First-principles data

Crystal, Space group, System, Theory, Surface energy σ [J m-2]
Sc6O5N, Pmmm, (102) surface, DFT (r2SCAN), 1.3
SrZrTeO6, P312, (0001) face, DFT (r2SCAN), 0.8